DFT results

- Ba2FeS3 (Pnma): HSE06 computed band gap E_g 2.5 eV
- rhombohedral NiMn3O8 (R-3m, no. 166): HSE06 computed band gap E_g 2.8 eV